{"formula": "Na₆AsPS₈", "sg": "P-4", "xc": "PET-OMat-S+D3(BJ) (machine-learned potential)", "remark": "doubtful: the cell and its end members may not have kept one structure", "mixing enthalpy with respect to P-421c Na₃PS₄ and P-421c Na₃AsS₄ [meV/atom]": 0.661}